| compound | system | method | remark | result |
|---|---|---|---|---|
| Si4O5N2 on Si(001) | Si dangling bond (backed by three Si, a model of the Pb1 centre) near the interface, 1.0 Å into the Si from interface 2, total charge 0, reaction: Si-H + HF → Si-F + H2 | r²SCAN+rVV10 + transition-state theory with a kT/h prefactor | one path at one site in one model; not checked against measurements | lg(k<sub>f</sub>/s⁻¹), ZPE-corrected, at 125 °C -2.4; lg(k<sub>f</sub>/s⁻¹), ZPE-corrected, at 400 °C 4.1; log10 of the ZPE-corrected reverse rate constant in s⁻¹ at 125 °C -9.7; log10 of the ZPE-corrected reverse rate constant in s⁻¹ at 400 °C -0.2 |
| near-interface O vacancy in Al<sub>2</sub>O<sub>3</sub>/Al<sub>0.25</sub>Ga<sub>0.75</sub>N(0001) | 0.8 Å into the amorphous Al2O3 from interface 1, the Ga face, (0001), of Al0.25Ga0.75N against Al2O3, total charge +2, reaction: H in the O vacancy + H on a nearby anion → the vacancy + H2 | HISS + transition-state theory with a kT/h prefactor | one path at one site in one model; not checked against measurements | lg(k<sub>f</sub>/s⁻¹), ZPE-corrected, at 125 °C -1.5; lg(k<sub>f</sub>/s⁻¹), ZPE-corrected, at 400 °C 4.6 |
| an O vacancy near the interface of amorphous La2O3 on amorphous HfO2 | 0.5 Å into the amorphous La2O3 from interface 1, total charge +1, reaction: H in the O vacancy → the vacancy + H on a nearby anion | r²SCAN + transition-state theory with a kT/h prefactor | one path at one site in one model; may include a change elsewhere in the stack; a lower spin state wasn't relaxed; not checked against measurements | lg(k<sub>f</sub>/s⁻¹), ZPE-corrected, at 125 °C -25.4; lg(k<sub>f</sub>/s⁻¹), ZPE-corrected, at 400 °C -9.5; log10 of the ZPE-corrected reverse rate constant in s⁻¹ at 125 °C 8.7; log10 of the ZPE-corrected reverse rate constant in s⁻¹ at 400 °C 10.6 |
| C dangling bond back-bonded to three Si atoms near the interface of SiO<sub>2</sub> on the polar (0001) and (000-1) faces of 4H-SiC | 0.8 Å into the 4H-SiC from interface 2, the C face, (000-1), of 4H-SiC against SiO2, total charge 0, reaction: among the atoms of C• + HCl, a step that breaks Cl-H and forms Si-Cl and O-H | r²SCAN+rVV10 + transition-state theory with a kT/h prefactor | one path at one site in one model; a more direct path may be much lower; not checked against measurements | lg(k<sub>f</sub>/s⁻¹), ZPE-corrected, at 125 °C -6.5; lg(k<sub>f</sub>/s⁻¹), ZPE-corrected, at 400 °C 1.7; log10 of the ZPE-corrected reverse rate constant in s⁻¹ at 125 °C 10.6; log10 of the ZPE-corrected reverse rate constant in s⁻¹ at 400 °C 11.8 |
| Si dangling bond back-bonded to two Si atoms and one O atom near the interface of the HfO<sub>2</sub>/nitrided SiO<sub>2</sub>/Si(001) stack | 0.4 Å into the Si from interface 4, the lower (001) face of Si against SiO2, total charge 0, reaction: Si• + H2 → Si-H + H | HSE06 + transition-state theory with a kT/h prefactor | one path at one site in one model; the released atom ends up bonded, not free; more than one step, with one saddle converged; this method missed its lab check | lg(k<sub>f</sub>/s⁻¹), ZPE-corrected, at 125 °C 2.0; lg(k<sub>f</sub>/s⁻¹), ZPE-corrected, at 400 °C 6.7 |
| oxygen vacancy near the interface of a HfO<sub>2</sub>/SiO<sub>2</sub> bilayer on (001)-oriented Si<sub>0.5</sub>Ge<sub>0.5</sub> strained to the lattice parameter of Si | 0.3 Å into the Si0.5Ge0.5 from interface 1, the upper (001) face of Si0.5Ge0.5 against SiO2, total charge 0, reaction: Si-Si + H2 → Si-H + H-Si | r²SCAN+rVV10 + transition-state theory with a kT/h prefactor | one path at one site in one model; not checked against measurements | lg(k<sub>f</sub>/s⁻¹), ZPE-corrected, at 125 °C -16.5; lg(k<sub>f</sub>/s⁻¹), ZPE-corrected, at 400 °C -4.3; log10 of the ZPE-corrected reverse rate constant in s⁻¹ at 125 °C -4.6; log10 of the ZPE-corrected reverse rate constant in s⁻¹ at 400 °C 2.8 |
| oxygen vacancy near the a-Al<sub>2</sub>O<sub>3</sub>/a-InGaZn<sub>4</sub>O<sub>7</sub> interface | 2.6 Å into the amorphous InGaZn4O7 from interface 2, total charge +1, reaction: H in the O vacancy → the vacancy + H on a nearby anion | HSE06 + transition-state theory with a kT/h prefactor | one path at one site in one model; not checked against measurements | lg(k<sub>f</sub>/s⁻¹), ZPE-corrected, at 125 °C -6.3; lg(k<sub>f</sub>/s⁻¹), ZPE-corrected, at 400 °C 1.8 |
| intact Si–Si bond close to the SiO<sub>2</sub>/Si(001) interface | 0.2 Å into the amorphous SiO2 from interface 2, total charge 0, reaction: Si-Si + H2 → Si-H + H-Si | r²SCAN+rVV10 + transition-state theory with a kT/h prefactor | one path at one site in one model; a route with other bond changes is lower; not checked against measurements | lg(k<sub>f</sub>/s⁻¹), ZPE-corrected, at 125 °C -16.9; lg(k<sub>f</sub>/s⁻¹), ZPE-corrected, at 400 °C -4.5; log10 of the ZPE-corrected reverse rate constant in s⁻¹ at 125 °C -12.3; log10 of the ZPE-corrected reverse rate constant in s⁻¹ at 400 °C -1.7 |
| oxygen vacancy near the a-SiO<sub>2</sub>/a-InGaZnO<sub>4</sub> interface | 2.2 Å into the amorphous InGaZnO4 from interface 1, total charge +2, reaction: H in the O vacancy + H on a nearby anion → the vacancy + H2 | HISS + transition-state theory with a kT/h prefactor | one path at one site in one model; not checked against measurements | lg(k<sub>f</sub>/s⁻¹), ZPE-corrected, at 125 °C 2.1; lg(k<sub>f</sub>/s⁻¹), ZPE-corrected, at 400 °C 6.7; log10 of the ZPE-corrected reverse rate constant in s⁻¹ at 125 °C 7.9; log10 of the ZPE-corrected reverse rate constant in s⁻¹ at 400 °C 10.2 |
| a Si dangling bond (backed by three O) near the interface of SiO2 on Si0.75Ge0.25(001) strained to Si | 3.6 Å into the amorphous SiO2 from interface 2, total charge 0, reaction: Si-H + H′2 → Si-H′ + HH′ | HSE06 + transition-state theory with a kT/h prefactor | one path at one site in one model; this method missed its lab check | lg(k<sub>f</sub>/s⁻¹), ZPE-corrected, at 125 °C -16.5; lg(k<sub>f</sub>/s⁻¹), ZPE-corrected, at 400 °C -4.3; log10 of the ZPE-corrected reverse rate constant in s⁻¹ at 125 °C -22.0; log10 of the ZPE-corrected reverse rate constant in s⁻¹ at 400 °C -7.5 |
| oxygen vacancy near the a-Al<sub>2</sub>O<sub>3</sub>/a-InGaZnO<sub>4</sub> interface | 1.2 Å into the amorphous Al2O3 from interface 1, total charge +2, reaction: H in the O vacancy + H on a nearby anion → the vacancy + H2 | HSE06 + transition-state theory with a kT/h prefactor | one path at one site in one model; may include a change elsewhere in the stack; not checked against measurements | lg(k<sub>f</sub>/s⁻¹), ZPE-corrected, at 125 °C -0.2; lg(k<sub>f</sub>/s⁻¹), ZPE-corrected, at 400 °C 5.4 |
| V_O near the interface of Al<sub>2</sub>O<sub>3</sub> with cation-terminated In<sub>0.5</sub>Ga<sub>0.5</sub>As(001) | 1.0 Å into the amorphous Al2O3 from interface 1, the upper cation-terminated (001) face of In0.5Ga0.5As against Al2O3, total charge +1, reaction: H in the O vacancy → the vacancy + H on a nearby anion | HISS + transition-state theory with a kT/h prefactor | one path at one site in one model; not checked against measurements | lg(k<sub>f</sub>/s⁻¹), ZPE-corrected, at 125 °C -20.2; lg(k<sub>f</sub>/s⁻¹), ZPE-corrected, at 400 °C -6.4; log10 of the ZPE-corrected reverse rate constant in s⁻¹ at 125 °C 2.0; log10 of the ZPE-corrected reverse rate constant in s⁻¹ at 400 °C 6.7 |